NpO3F (Immm) / r²SCAN+rVV10 / ρ_calc 6.97 g cm⁻³ / signed distance to the hull of all other phases (positive above) 78 meV per atom / cohesive energy 5.60 eV/atom
cubic BN, doped with 10^18.8 cm⁻³ Be, grown at 900 °C with anion share 0 / VASP (PBEsol with hybrid band edges) (remark: in holes, at the solubility limit) / log10 doping limit (cm⁻³) 10.45